Computed values

harmonic transition-state theory on r2SCAN+rVV10//rev-vdW-DF2 gives the reaction SiH2I2* → SiHI2* + H* on Co/Si-terminated CoSi(100) precovered with 20.5 Co per nm² (1.17 nm² cell) (remark: the same calculation in rev-vdW-DF2 missed its lab check on clean surfaces' barriers; the energy of spin polarization is rev-vdW-DF2's; an adsorbed state may be short-lived; the saddle is mainly another motion than the bond's breaking; the slab's lower magnetic state isn't used; further bonds break past the saddle) a lg(k_rev/s⁻¹) at 300 °C, site-normalised, unit coverages of -5.4. HSE06 predicts that a complex of a Be interstitial and a Fe dopant on a Ga site (Beᵢ–Fe_Ga) in wurtzite GaN in P6₃mc (charge +2, spin 5/2, about Cs symmetry, nucleus: Ga with 4 N at 1.94 to 1.96 Å, 3.19 Å from the atom with the most spin, mean of 2 alike) (remark: the isotropic part lacks core polarization) has a gallium-69 hyperfine parameter along the principal axis of weakest coupling of 4.92 MHz, an intermediate-magnitude principal value of the ⁶⁹Ga hyperfine tensor of 5.62 MHz and a largest-magnitude principal value of the ⁶⁹Ga hyperfine tensor of 8.61 MHz. r2SCAN+rVV10 predicts that the TiN/o-Hf₀.₅Zr₀.₅O₂/TiN stack in short circuit ((001)-oriented Pca2_1 film, N-terminated (111) electrodes) (8 cation planes thick, ordered alloy, rock-salt TiN strained to fit the film, abrupt single-domain model, polarization counted from cubic fluorite, with 1/2 O added and 1/2 H added for each outermost cation at its top interface, polarized toward the top interface, planes counted from the interface that the polarization points away from) (remark: not checked against measurements; an electrode reconstructed) has an out-of-plane polar off-centering of cations relative to anions in cation plane 8 of 0.31 Å. r²SCAN predicts that an O vacancy holding one H in amorphous Ga-Zn oxide (Ga:Zn = 2:1) (charge 0, with H bonded to Zn at 1.76 Å, Ga at 1.80 Å, and 2.64 Å from the nearest O) (remark: a learned potential made the glass) has a Bader charge on H of -0.46 e. r2SCAN+rVV10//rev-vdW-DF2 predicts that cyclo[CH2CH2CH2CHCH] adsorbed on Mo/N-terminated β-Mo2N(001) (remark: the same calculation in rev-vdW-DF2 missed its lab check on binding energies) has a harmonic ΔG_ads at 200 °C, 10 Pa of -0.56 eV, a harmonic ΔG_ads at 300 °C, 10 Pa of -0.27 eV and a harmonic ΔG_ads at 400 °C, 10 Pa of 0.01 eV. r2SCAN+rVV10//rev-vdW-DF2 predicts that CH₃CH(CH₃)OH(a) → CH₃C(CH₃)OH(a) + H(a) on Ru(0001) precovered with 1.3 hexafluoroacetylacetonato ligands/nm² (1.59 nm² cell, hfac: hexafluoroacetylacetonate) (remark: the same calculation in rev-vdW-DF2 missed its lab check on clean surfaces' barriers) has a forward activation barrier from the adsorbed reactant of 0.85 eV. rev-vdW-DF2//r2SCAN+rVV10 gives the ligand transfer F* + Al(CH3)3 → CH3* + AlF(CH3)2, which hands CH3 to a top Sc atom (originally bonded to 6 F) on hexacoordinate site on the (100) face of ScF₃ (1.62 nm² cell) (remark: not checked against measurements) an energy of adsorption before the reaction step (negative if bound) of -1.52 eV, a reaction energy from the separated reactants to the separated products of 0.53 eV, a reaction energy from the separated reactants to the adsorbed products, before desorption of -1.53 eV and a product desorption energy of 2.06 eV. rev-vdW-DF2 predicts that the band of the Hf-O stretch of O bonded to Hf and La (mixed with the motion of the slab's own bonds; one mode per cell) at the reacting site after the step La-O-H* + Hf(NMe2)4 → La-O-Hf(NMe2)3* + HNMe2 (earlier: LaCp3 binds at O-H and loses Cp as CpH, then H2O replaces the grafted group's Cp with OH, releasing CpH (twice)) on α-cristobalite SiO₂(101) surface with 4.9 single silanol groups per nm² (1.6 nm² cell) (remark: such values missed their lab check in r2SCAN+rVV10; other bonds also changed, which the equation doesn't show; the product may have lower forms; less sure, as it couples to atoms that were held) has a harmonic frequency of 712 cm^-1.